Calculated properties

calcium palladium bromide (CaPdBr5) in C2/c, No. 15 / SevenNet-0 (machine-learned potential) / formation energy per atom -1.14 eV/atom
GaIn2Cd3P3Se3 in Cm, No. 8, +1.6% biaxial strain in the (010) plane / r²SCAN / average volume per atom 26.6 Å³ per atom
M-TaYO4 in C2/c, No. 15, +3% uniaxial strain along [100] / PET-OMAD-S (machine-learned potential) / lowest ω_opt(Γ) (< 0 if imaginary) 101.7 cm-1
PtZrSSe3 in Pm, No. 6, on the lattice of TiPtSSe3 / HSE06+D3(BJ) / computed band gap 0.18 eV
SnSi4C in Imm2, No. 44 / HISS / Debye temperature from elastic constants 569.8 K
SnGeSeTe in Pmc21 / rVV10 / lowest ω_opt(Γ) (< 0 if imaginary) 24.08 cm-1
intermetallic V7Re in I4/mmm, No. 139 / r²SCAN / density ρ 8.431 g/cm³ / mean NN distance 2.570 Å / cell parameter a 4.232 Å / unit-cell edge length c 11.94 Å / ⟨d⟩ from the Re site to its 8 NNs 2.589 Å
Ti4O in Pm-3m / HSEsol / D(E) averaged from about 0.4 eV below to about 0.4 eV above EF 0.484 states/eV per atom
CaYCu4 in F-43m / DFT-LDA / formation energy per atom -0.13 eV/atom
hexagonal ErSi2 / GGA-PBEsol (remark: not the ground state) / density ρ 6.959 g/cm³ / mean NN distance 2.550 Å / cell parameter a 4.024 Å / unit-cell edge length c 3.801 Å / ⟨d⟩ from the Er site to its 12 NNs 3.002 Å; vs expt.: density = 7.257 g/cm³ (X-ray), a = 3.79, c = 4.085 Å (AlB2 type)
KCuH2 in C2/m, +3% uniaxial strain along [001] / r²SCAN / static εr 8.9
CoPtGe in F-43m / SCAN / D(E) averaged from about 0.2 eV below to about 0.2 eV above EF 0.463 states/eV per atom / mean magnitude of the group velocity on the Fermi surface 6.336 10⁵ m/s
ordered SnSe0.2Te0.8 in C2/m, No. 12 / GAM / formation energy per atom -0.20 eV/atom
barium lanthanum selenide (BaLa2Se3) in P-3m1, No. 164 / GGA-PBEsol / formation energy per atom -2.03 eV/atom
InYSSe in R3m, No. 160 / HSE / computed smallest valence-to-conduction band gap at the same k-point 2.442 eV
Zr2SSeTe2 in R3m, No. 160 / HSE / conduction-band effective mass 0.87 mₑ